Computed values

With r²SCAN, we obtain for Ga$_2$NiCa in Cmcm a ρ$_{calc}$ of 5.50 g/cm³, a formation energy with respect to competing phases of 5 meV atom⁻¹, an atomisation energy per atom of 3.63 eV/atom and a DOS(E$_F$) of 0.45 per eV per atom.

Calculations on CuInSiS4 in I-4 with r²SCAN yield a ρ$_{calc}$ of 3.65 g/cm³, a formation energy with respect to competing phases of -8 meV atom⁻¹ and an atomisation energy per atom of 3.94 eV/atom.